First-principles data

1. (Na, Ta) co-substituted perovskite SrTiO3 (1 Na on Sr sites and 1 Ta on Ti sites per 8 formula units), disorder modeled by one quasirandom supercell at zero stress: HSE06 on r2SCAN+rVV10 geometries (remark: not checked against measurements) energy relative to 0.875 perovskite SrTiO3 + 0.125 perovskite NaTaO3 31.6 meV per formula unit